amorphous SiO2 with 4.1 OH per nm², reaction O-H* + MoOCl4 → O-MoOCl3* + HCl at a full inhibitor layer of acetic acid (bound by AcOH + OH* → C2H3O2* + H2O; 3.4 per nm²), less one molecule per cell,, 1.45 nm² cell; HSE06-D3(BJ)//r2SCAN+rVV10 (remark: not checked against measurements; one patch of a glass that a learned potential made; the slab has a lower form); transition-state energy relative to the separated reactants: 0.16 eV; activation energy from the adsorbed state: 1.13 eV; ΔE‡ shift of the TS level by the inhibitor (inhibited − uninhibited, best site on each): 0.57 eV; ΔEr for forming the adsorbed products from the non-interacting reactants: -0.70 eV; ΔE_rxn (separated reactants → separated products): -0.41 eV